crystal & space group & method & formation energy [eV/atom] \\
\hline
bismuth titanium tantalum oxide Bi$_{7}$Ti$_{4}$TaO$_{21}$ & C2 & r2SCAN & -2.27 \\
Na2InNpCl8 & P-1 & r2SCAN+rVV10 & -1.99 \\
intermetallic Fe$_{5}$CoRh$_{2}$ & I4/mmm & r2SCAN & -0.20 \\
LaYPt2Si2 & P-3m1 & r2SCAN & -1.24 \\
C10H14 & P21/c & r2SCAN+rVV10 & -0.10 \\
PNH3F5 & P21/c & r2SCAN+rVV10 & -1.99 \\
HfNiPdAl & P63mc & r2SCAN & -0.72 \\
cesium rubidium oxide Cs$_{2}$RbO & C2/m & r2SCAN+rVV10 & -0.89 \\